First-principles data

| compound | space group | theory | result | lab value |
|---|---|---|---|---|
| Ba₂PuHfO₆ | #148 | r2SCAN shifted to the HSE06 gap | ordinary index no at 589 nm (E ⊥ c) 2.01; refractive index n in the crystallographic c direction at λ = 589 nm 1.99 | - |
| Cs3AuCl2 | Immm | r2SCAN+rVV10 shifted to the HSE06 gap | refractive index n along [100] at λ = 589 nm 1.85; refractive index n along [010] at λ = 589 nm 1.87; refractive index n in the crystallographic c direction at λ = 589 nm 1.84 | - |
| K₂Ag₂TiTe₄ | #21 | r2SCAN+rVV10 shifted to the HSE06 gap | refractive index n along [100] at λ = 589 nm 3.23; refractive index n along [010] at λ = 589 nm 3.53; refractive index n in the crystallographic c direction at λ = 589 nm 3.20 | - |
| Cs₂PtBr₂Cl₂ | #25 | r2SCAN+rVV10 shifted to the HSE06 gap | refractive index n along [100] at λ = 589 nm 1.66; refractive index n along [010] at λ = 589 nm 1.83; refractive index n in the crystallographic c direction at λ = 589 nm 1.82 | - |
| germanium monosulfide | #156 | r2SCAN+rVV10 shifted to the HSE06 gap | ordinary index no at 589 nm (E ⊥ c) 3.13; refractive index n in the crystallographic c direction at λ = 589 nm 2.87 | GeS (Pnma): refractive index 3.5 (single crystal, 298 K, zero-frequency limit, electronic part only) |
| RaMn₂O(PO₄)₂ | #5 | r2SCAN+U shifted to the HSE06 gap | refractive index n along [010] at λ = 589 nm 1.79; index of refraction at 589 nm for light polarized 40° from the c-axis 1.85; RI at 589 nm (vibration direction 47° from a) 1.89 | - |
| Mg₆NiMnO₈ | #123 | r2SCAN+U shifted to the HSE06 gap | ordinary index no at 589 nm (E ⊥ c) 1.83; refractive index n in the crystallographic c direction at λ = 589 nm 1.80 | - |
| Tl₂PtI₄Br₂ | #12 | r2SCAN+rVV10 shifted to the HSE06 gap | refractive index n for 589 nm light polarised nearly normal to the b–c plane 2.99; index of refraction at 589 nm for light polarized 4° from the c-axis 3.39; refractive index n along [010] at λ = 589 nm 3.45 | - |
| TlNpS₂Cl | #11 | r2SCAN+rVV10 shifted to the HSE06 gap | index of refraction at 589 nm for light polarized 5° from the c-axis 2.46; refractive index n for 589 nm light polarised nearly normal to the b–c plane 2.57; refractive index n along [010] at λ = 589 nm 2.79 | - |
| GaIF | #2 | r2SCAN+rVV10 shifted to the HSE06 gap | refractive index at 589 nm in a direction 16° from the b axis 1.78; RI at 589 nm (vibration direction 25° from a) 1.81; index of refraction at 589 nm for light polarized 22° from the c-axis 2.41 | - |
| RbBeP | C2/m | r2SCAN+rVV10 shifted to the HSE06 gap | index of refraction at 589 nm for light polarized 31° from the c-axis 2.16; RI at 589 nm (vibration direction 47° from a) 2.59; refractive index n along [010] at λ = 589 nm 2.78 | - |
| scheelite-type sodium pertechnetate | - | r2SCAN shifted to the HSE06 gap | ordinary index no at 589 nm (E ⊥ c) 2.14; refractive index n in the crystallographic c direction at λ = 589 nm 2.12 | - |
| Ba₂ScV₃O₁₁ | #14 | r2SCAN shifted to the HSE06 gap | refractive index n along [010] at λ = 589 nm 2.00; refractive index n in the crystallographic c direction at λ = 589 nm 2.01; refractive index along a* (λ = 589 nm) 2.05 | - |
| KTlFeBr₅ | #15 | r2SCAN+U+rVV10 shifted to the HSE06 gap | index of refraction at 589 nm for light polarized 19° from the c-axis 2.04; RI at 589 nm (vibration direction 13° from a) 2.14; refractive index n along [010] at λ = 589 nm 2.22 | - |
| C₈H₁₂I₂ | #15 | r2SCAN+rVV10 shifted to the HSE06 gap | index of refraction at 589 nm for light polarized 43° from the c-axis 1.82; RI at 589 nm (vibration direction 38° from a) 1.90; refractive index n along [010] at λ = 589 nm 1.96 | - |
| Li5Cr2V3O10 | P-1 | r2SCAN+U shifted to the HSE06 gap | index of refraction at 589 nm for light polarized 13° from the c-axis 2.12; RI at 589 nm (vibration direction 49° from a) 2.15; refractive index at 589 nm in a direction 38° from the b axis 2.24 | - |
| Cs2PbCl3F | Immm | r2SCAN shifted to the HSE06 gap with spin–orbit coupling | refractive index n along [100] at λ = 589 nm 1.73; refractive index n along [010] at λ = 589 nm 1.96; refractive index n in the crystallographic c direction at λ = 589 nm 1.83 | - |
| C₁₀H₈O₆Zn | #15 | r2SCAN+rVV10 shifted to the HSE06 gap | refractive index n along [010] at λ = 589 nm 1.65; index of refraction at 589 nm for light polarized 7° from the c-axis 1.84; refractive index n for 589 nm light polarised nearly normal to the b–c plane 1.94 | - |
| C₄H₁₀Cl₄O₂W | #9 | r2SCAN+rVV10 shifted to the HSE06 gap | refractive index n along [010] at λ = 589 nm 1.67; index of refraction at 589 nm for light polarized 39° from the c-axis 1.71; RI at 589 nm (vibration direction 40° from a) 1.73 | - |
| Rb₃Ru₂O₆ | #146 | r2SCAN shifted to the HSE06 gap | ordinary index no at 589 nm (E ⊥ c) 2.05; refractive index n in the crystallographic c direction at λ = 589 nm 0.01 | - |
| C₅H₂F₄N₂ | #14 | r2SCAN+rVV10 shifted to the HSE06 gap | index of refraction at 589 nm for light polarized 33° from the c-axis 1.42; RI at 589 nm (vibration direction 25° from a) 1.81; refractive index n along [010] at λ = 589 nm 1.96 | - |
| Rb₂DyBiSe₄ | #10 | r2SCAN+rVV10 shifted to the HSE06 gap | n(589 nm) nearly ⊥ ab 2.63; RI at 589 nm (vibration direction 5° from a) 2.96; refractive index n along [010] at λ = 589 nm 2.97 | - |
| C₆H₅AlO₆P₂ | #14 | r2SCAN+rVV10 shifted to the HSE06 gap | index of refraction at 589 nm for light polarized perpendicular to the ab-plane 1.68; refractive index n along [010] at λ = 589 nm 1.75; refractive index n along [100] at λ = 589 nm 1.89 | - |
| C₃H₆S₄ | #14 | r2SCAN+rVV10 shifted to the HSE06 gap | RI at 589 nm (vibration direction 5° from a) 1.96; n(589 nm) nearly ⊥ ab 2.01; refractive index n along [010] at λ = 589 nm 2.09 | - |